Simulation summary

According to r2SCAN+rVV10, a shorted capacitor of wurtzite Al0.67Sc0.33N (0001) between Ti-ended TiN(111) electrodes (6 cation planes thick, ordered alloy with zigzag chains of the rarer cation, rock-salt TiN strained to fit the film, abrupt single-domain model) (remark: not checked against measurements; the electrode is strained by up to 5.6%; the film is so thin that its interfaces distort its middle) has an out-of-plane electric field E_z inside the film (negative if antiparallel to P) of 11.1 MV/cm.
At the RPBE//rev-vdW-DF2 level, SiIOCH(CH2N(CH3)2)(CH3)* → dmap* + SiI* on Si-terminated NiSi2(111) (dmap: 1-dimethylamino-2-propoxide) (remark: not checked against measurements) shows a surface reaction energy ΔE, each adsorbate in its own cell of -0.40 eV.
At the DD-RSH-CAM level, a Si_Se center in zinc-blende ZnSe in #216 (remark: a charge may not be stable) shows a transition level ε(4+/3+) measured from the VBM of 0.70 eV, a transition level ε(4+/3+) measured down from the CBM of 2.39 eV, a transition level ε(3+/2+) measured from the VBM of 0.71 eV and a transition level ε(3+/2+) measured down from the CBM of 2.37 eV.
At the PBEsol ΔSCF on r2SCAN geometries level, an O atom (bonded to 2 Hf at 2.03 to 2.13 Å and 1 Ti at 2.08 Å; 2.8 Å from the defect's centre; 2.1 Å into the amorphous HfO2 from the electrode's outer plane) at an O vacancy (2.1 Å into the amorphous HfO2 from the electrode's outer plane) in a stack of a-HfO2/a-SiO2 capacitor with TiN(001) top and bottom electrodes and an extra 1.7 O atoms per nm² (remark: atoms' shifts narrowly missed their lab check; one small model of the interface; includes a wider rearrangement of the stack; atoms move off their sites) shows an O 1s core-level shift (CLS) referenced to the same atom in the defect-free cell of -0.03 eV, an initial-state component of the O 1s CLS vs. the same atom in the defect-free cell of -0.01 eV and an O 1s chemical shift due to final-state effects, relative to the same atom in the defect-free system of -0.02 eV.